Formula & Symmetry & Theory & Remark & Mixing energy relative to GeO$_2$ and TiO$_2$ in the P3221 structure [meV/atom] \\
\hline
TiGe$_2$O$_6$ & C2 & LDA & doubtful: it includes the strain energy of another functional's geometry & 0.245 \\